Simulation summary

HSE06-D3(BJ)//r²SCAN+rVV10 gives the etch step (*O)3SiF + HF(g) → (*O)2SiF2 + *OH (HF breaking the Si-O back bond) on α-quartz SiO$_{2}$(10$\bar{1}$0) with a vicinal silanol density of 7.6 nm⁻² (1.31 nm² cell) a calculated energy gap E$_{g}$ of the thin slab with its surface states prior to the reaction of 7.42 eV, a slab HOMO energy vs. vacuum before the reaction step of -9.28 eV, a vacuum-referenced lowest unoccupied eigenvalue of the slab prior to the step of -1.86 eV, a calculated thin-slab energy gap at the reaction saddle point, taking surface states into account of 7.25 eV and a calculated thin-slab energy gap with the products still on the surface, taking surface states into account of 7.24 eV.